First-principles data

rev-vdW-DF2 gives the reaction Si2H6* + Cl* → SiH3SiH2* + HCl* on Si-terminated Mo3Si(110) (remark: not checked against measurements; an adsorbate has partly split) a reaction energy (each species adsorbed separately) of 0.45 eV.